HSE06 gives monoclinic Sn₂SiSe₄ (space group Cm) an electron band mass of 0.50 m0.